Simulation summary

Formula & Symmetry & Case & Functional & Remark & Result \\
\hline
an O vacancy with added S near the interface of amorphous Al2O3 on amorphous InGaZnO4 & - & 5.1 Å into the amorphous Al2O3 from interface 1 & HISS & one site in one model; a metastable level in HSE06; the same calculation in HSE06 missed its lab check & transition level above valence band of amorphous InGaZnO4 (+3/+2) 0.87 eV; transition level above valence band of amorphous InGaZnO4 (+2/+1) 3.26 eV; transition level above valence band of amorphous InGaZnO4 (+1/0) 1.76 eV \\
bare (001) surface of C54-TiSi$_{2}$ & - & Cl atom (bonded to Ti of the surface; one of 2 alike) of reacted SiH2Cl2 (split into SiH2 (on Si and Ti) and 2 × Cl (on Ti)), coverage 0.64 per nm² & r²SCAN on r²SCAN+rVV10 geometries & the thin slab distorts; the surface is metastable, as it has a lower form; other products may be lower & Bader charge of Cl (ground state) -0.63 e; Bader charge of Cl (with the core hole, counting its charge) -0.01 e; adsorbate's gain of Bader electrons with the core hole (which overstates the charge transfer) 0.54 \\
cubic Cu (copper) & Fm$\bar{3}$m & Pd solute atom at an Cu lattice site, coherent TB on (111), & RPBE on r²SCAN geometries & not checked against measurements & segregation energy (on the site nearest the fault plane, negative if bound) 0.004 eV; segregation energy (on the lowest site near the fault, negative if bound) 0.000 eV \\
polar orthorhombic (Pca21) HfO2 with Lu on 6.25% of the cation sites and Nb on 6.25% of the cation sites & - & stress-free, one quasi-random Hf28Lu2Nb2O64 cell, uniform polarization reversal with the polar and spacer layers swapping roles & LDA & not checked against measurements & energy of the reversed state relative to the start, with the dopants left in place -0.9 meV per formula unit; spontaneous polarization (half the charge switched along c) 57.1 μC/cm² \\
amorphous In-Zn oxide (In:Zn = 1:1) & - & O atom (bonded to 3 In and 1 Zn at 1.98 to 2.33 Å), defect-free, quenched sample 3 & r²SCAN with semicore states & such values missed their lab check; a learned potential made the glass & quadrupole coupling C_Q of ¹⁷O 3.07 MHz \\
Aurivillius-phase SBT & Cmc2$_{1}$ & substitutional K on the Bi site (K$_{Bi}$) & HSE06 & this charge state isn't settled & distance from the K atom to its nearest neighbour, O (charge +4) 2.63 Å; displacement of the K atom from the lattice site (charge +4) 0.72 Å; distance from the K atom to its nearest neighbour, O (charge +3) 2.61 Å; displacement of the K atom from the lattice site (charge +3) 1.00 Å; distance from the K atom to its nearest neighbour, O (charge +2) 2.63 Å; displacement of the K atom from the lattice site (charge +2) 1.14 Å \\
cubic RuAl (ruthenium aluminide) & Pm$\bar{3}$m & step edge parallel to [001] between (110) terraces, unreconstructed, one layer high, from the vicinal (430) surface with terraces 14.7 Å wide, lowest-energy edge termination in PBEsol at midway chemical potentials, whose least coordinated atom is Al with 8 neighbours, with 0.5 more Al atoms per period than the crystal and its terraces would have, mean over the Ru atoms with 10 neighbours within 3.09 Å & PBEsol & - & outward displacement from the bulk site (normal to the vicinal surface) -0.05 Å; mean change in its bond lengths from the bulk -0.9 %; centre of its occupied d states (relative to the Fermi level) -1.88 eV \\
reaction Mo(cyclo[CCHCHCHCH])(Cp)* → Mo(Cp)* + cyclo[CCHCHCHCH]* on Mo(321) & - & - & harmonic transition-state theory on optB88-vdW//rev-vdW-DF2 & the same calculation in rev-vdW-DF2 missed its lab check on barriers & log10 of the forward rate constant in s⁻¹ (200 °C) 9.2; log10 of the forward rate constant in s⁻¹ (300 °C) 9.9; log10 of the forward rate constant in s⁻¹ (400 °C) 10.3; log10 of the backward rate constant in s⁻¹ (300 °C, per site at unit coverages) 9.2 \\
clean W(110) & - & reaction Ru(tmm)(CO)3 → C7H5O3Ru* + H* (by C-H scission; Ru(tmm)(CO)3 = tricarbonyl(trimethylenemethane)ruthenium) at a full inhibitor layer of 3-hexyne (bound by hexyne → C6H9* + ½ H2; 3.4 per nm²), 1.48 nm² cell & r²SCAN+rVV10 & not checked against measurements & reaction energy (from the separated reactants to the adsorbed products) 1.49 eV \\
dried amorphous SiO$_{2}$ substrate with exposed, strained silicon sites and 1.4 × 10¹⁴ free OH groups per cm² & - & C atom (in C4H8O; bonded to 2 H and 2 C; one of 2 alike) of reacted butanal (inserted into a surface Si-O bond), coverage 0.69 per nm² & PBEsol ΔSCF on r²SCAN+rVV10 geometries & not checked against measurements; one small patch, and a learned potential made the glass; the surface is metastable, as it has a lower form; other products may be lower & core-level C 1s binding-energy shift (relative to C bonded to 2 H and 2 C in gaseous butanal, 1.52 and 1.52 Å from its heavy neighbours) -0.62 eV \\
VSi2 & P6222 & free-standing 0.48 nm diameter [0001] nanowire, 9 atoms per repeat, as V3Si6 & r2SCAN & this method missed its lab check on elements' work functions; partly reconstructed from the ideal cut; magnetic here, unlike the bulk, perhaps spuriously & work function 4.42 eV \\
amorphous TiO2 with 4.1 OH per nm² & - & reaction O-H* + MoF6 → O-MoF5* + HF (with that O pulled off the surface in the product's settled form), 1.46 nm² cell & r²SCAN+rVV10 & an unconfirmed saddle; one patch of a glass that a learned potential made & Bader charge of the reacting Mo atom at the transition state 3.10 e; Bader charge of the reacting F atom at the transition state -0.74 e \\
the gas-phase dissociative ionization e⁻ + AsClBr → AsBr + Cl⁺ + 2 e⁻ & - & - & B2GP-PLYP-D3(BJ)//ωB97X-D3(BJ) & not checked against measurements & thermochemical threshold energy at 0 K 15.96 eV \\
monoclinic ordered Hf$_{0.5}$Zr$_{0.5}$O$_{2}$ & Pc & substitutional Cu on the Hf site (Cu$_{Hf}$), polar orthorhombic phase, Hf and Zr in alternate (001) planes, charge -1, spin 1, about C1 symmetry, nucleus: O with 1 Cu at 2.07 Å, 2 Zr at 2.14 to 2.28 Å and 1 Hf at 2.25 Å, 2.07 Å from the atom with the most spin & HSE06 & - & isotropic ¹⁷O hyperfine coupling a -23.0 MHz; axial ¹⁷O hyperfine coupling b (A∥ = a + 2b) -10.7 MHz; quadrupole coupling eQVzz/h of ¹⁷O -2.73 MHz; field-gradient asymmetry η 0.49; net spin on the atom (in its Voronoi cell) 0.122 electrons; net s spin on the atom (in its PAW sphere) 0.006 electrons \\
pair of neutral Ar and Bi atoms in vacuum & - & lowest electronic state found, head-on collision, by centre-of-mass energy & scalar-relativistic CCSD(T) & not checked against measurements & distance of closest approach (at 300 eV) 0.893 Å; distance of closest approach (at 1000 eV) 0.639 Å; distance of closest approach (at 3000 eV) 0.4448 Å \\
clean Ru(0001) & - & reaction Ru(tmm)(CO)3 → Ru(tmm)(CO)2* + CO* (Ru(tmm)(CO)3 = tricarbonyl(trimethylenemethane)ruthenium) at a full inhibitor layer of benzaldehyde (bound by benzaldehyde → C7H5O* + ½ H2; 2.5 per nm²), less one molecule per cell,, 1.57 nm² cell & r²SCAN+rVV10 & not checked against measurements; the inhibitors move aside, over an unknown barrier; the top may be a constrained point on the way into the layer & transition-state energy (relative to the separated reactants) -0.43 eV; shift of the transition-state energy by the inhibitor (inhibited less uninhibited surface, each at its best site) 3.51 eV \\
reaction Ti(Cp)* + H* → Ti* + CpH* on Al-terminated γ-TiAl(110) & - & - & harmonic transition-state theory on RPBE//rev-vdW-DF2 & only an estimate, as no saddle converged & log10 of the forward rate constant in s⁻¹ (200 °C, per site at unit coverages) -16.4; log10 of the forward rate constant in s⁻¹ (300 °C, per site at unit coverages) -11.2; log10 of the forward rate constant in s⁻¹ (400 °C, per site at unit coverages) -7.5; log10 of the backward rate constant in s⁻¹ (300 °C, per site at unit coverages) 13.0 \\
gaseous Mo(PF3)⁻ & - & quartet, anion of: (trifluorophosphine)molybdenum & ωB97M-V//ωB97X-D3(BJ) & the doublet is spin-contaminated, so the true gap may differ much; a ground state's spin is unsure; spin-contaminated & electronic energy of the doublet relative to the quartet 0.26 eV \\
amorphous AlF3 & - & reaction Al* + F* + HCl(g) → AlCl* + HF(g) at a top Al atom (originally bonded to 5 F), 1.39 nm² cell & ωB97M-V//r²SCAN+rVV10 & not checked against measurements; one site of one small amorphous model & reaction energy of the ligand's uptake 0.30 eV \\
Te_Ga defect in a free-standing GaTe monolayer & - & - & r²SCAN+rVV10 & such values missed their lab check & transition level above valence band (+1/0) 0.27 eV; transition level below conduction band (+1/0) 1.58 eV; transition level relative to the vacuum level (+1/0) -5.27 eV; transition level above valence band (0/-1) 0.97 eV; transition level below conduction band (0/-1) 0.87 eV; transition level relative to the vacuum level (0/-1) -4.56 eV \\
planar-constrained hexagonal h-Zn$_{0.67}$Mg$_{0.33}$O with 16.7% of the cations replaced by Be & - & stress-free, one quasi-random Zn24Mg16Be8O48 cell & r²SCAN+rVV10 & - & mean Bader charge of Zn 1.29 e; mean Bader charge of Mg 1.74 e; mean Bader charge of Be 1.77 e; mean Bader charge of O -1.52 e \\
pair of neutral Br and Au atoms in vacuum & - & lowest electronic state found, relative to the separate atoms & scalar-relativistic CCSD(T) & not checked against measurements & interaction energy (2.2 Å apart) -2.475 eV \\
reaction Ti(N(CH3)2)2Cl* + Al(CH3)3Cl* → Ti(N(CH3)2)2(CH3)Cl* + Al(CH3)2Cl* on Al-terminated Al3Ti(110) & - & - & harmonic transition-state theory on rev-vdW-DF2 & this method missed its lab check on barriers & log10 of the forward rate constant in s⁻¹ (200 °C, per site at unit coverages) -1.0; log10 of the forward rate constant in s⁻¹ (300 °C, per site at unit coverages) 1.2; log10 of the forward rate constant in s⁻¹ (400 °C, per site at unit coverages) 2.7 \\
amorphous AlOF & - & ligand transfer F* + SiHCl(CH3)2 → Cl* + SiHF(CH3)2, which hands Cl to a top Al atom (originally bonded to 4 F and 2 O), 1.39 nm² cell & RPBE//r²SCAN+rVV10 & r2SCAN+rVV10 missed its lab check on barriers; one site of one small amorphous model; the starting site has a lower form & activation barrier (from the adsorbed state) 1.58 eV; transition-state energy (relative to the separated reactants) 1.55 eV; reverse barrier (from the adsorbed products) 1.73 eV; overall barrier (largest rise from any state to a later one, desorption included) 1.58 eV \\
Lu-substituted wurtzite Al$_{0.75}$Sc$_{0.25}$N (12.5% cation-site substitution) & - & stress-free, one quasi-random Al30Sc12Lu6N48 cell, single domain & r²SCAN+rVV10 & this method missed its lab check & piezoelectric constant d33 25.9 pm/V; piezoelectric constant d31 -9.5 pm/V; piezoelectric constant d15 -2.3 pm/V; piezoelectric constant d33,f of a clamped film (along c) 13.24 pm/V \\
gas-phase reaction HfCpCl3 + B(OH)(OSiH3)2 → Hf(OB(OSiH3)2)CpCl2 + HCl & - & second reactant: a molecular model of boron's hydroxyl; surface modeled: silica & PBE0-D3(BJ)//ωB97X-D3(BJ) & not checked against measurements & activation enthalpy at 298 K (from separated reactants, singlet path) 19.6 kJ/mol \\
the reaction HMe-amd* → Me-amd* + H* on Co/Si-terminated CoSi(100) & - & HMe-amd: N,N'-dimethylacetamidine, Me-amd: N,N'-dimethylacetamidinate & harmonic transition-state theory on RPBE//rev-vdW-DF2 & - & log10 of the forward rate constant in s⁻¹ (200 °C) 10.8; log10 of the forward rate constant in s⁻¹ (300 °C) 11.4; log10 of the forward rate constant in s⁻¹ (400 °C) 11.8; log10 of the backward rate constant in s⁻¹ (300 °C, per site at unit coverages) 3.5; log10 of the reaction probability per collision from the gas (300 °C) -5.4 \\
Si(110) with a monolayer of H (one on each outermost Si atom) & - & etch step (*Si)(*SiH)2SiH + HCl(g) → (*Si)(*SiH)2SiCl + H2(g) (HCl replacing H), 1.25 nm² cell & transition-state theory on rev-vdW-DF2//r²SCAN+rVV10 & r2SCAN+rVV10 missed its lab check on barriers & log10 of the rate of crossing the barrier in s⁻¹ (from the gas at 1 Torr, per free site, 25 °C) -15.7; log10 of the rate of crossing the barrier in s⁻¹ (from the gas at 1 Torr, per free site, 250 °C) -7.4; log10 of the rate of crossing the barrier in s⁻¹ (from the gas at 1 Torr, per free site, 600 °C) -2.9; log10 of the rate constant of crossing the barrier in s⁻¹ (from the adsorbed state, 25 °C) -8.9 \\
GaN (gallium(III) nitride) & - & substitutional Ta on the Ga site (Ta$_{Ga}$), in its lowest form at each charge & r2SCAN & not checked against measurements & relaxation volume (charge +2, Fermi level at the valence band top) 7.1 Å³; relaxation volume (charge +2, Fermi level at the conduction band bottom) 18.5 Å³; slope of the formation energy with tensile biaxial strain in the (001) plane (charge +2, Fermi level at the valence band top) -220 meV/%; slope of the formation energy with tensile strain under uniaxial stress along [100] (charge +2, Fermi level at the valence band top) -74 meV/% \\
gaseous AuMe(PH3) & - & name: methyl(phosphine)gold & ωB97X-D3(BJ) & - & zero-point energy 1.730 eV \\
one arsenic atom replacing a host atom in the outermost atomic plane of the stepped (211) face of iridium & - & - & rev-vdW-DF2 & - & height of As above the clean surface's top atoms 0.06 Å; displacement of As from the lattice site 0.09 Å; distance from As to the nearest Ir 2.67 Å; Bader charge of As 0.19 e; largest displacement of a host atom 0.09 Å \\
InGaZnO$_{4}$ in the amorphous phase & - & O atom (bonded to 1 In, 1 Ga and 1 Zn; 3.83 Å from the defect) at interstitial H (charge -1; as H on metal; nearest metals Ga at 1.6 Å, Zn at 1.8 Å, Zn at 2.9 Å, Ga at 3.1 Å and Zn at 3.5 Å) & HSE06 on r²SCAN geometries & such values missed their lab check; a learned potential made the glass; usually not the lowest form at this charge; includes a lasting rearrangement of the glass & quadrupole coupling C_Q of ¹⁷O 5.25 MHz \\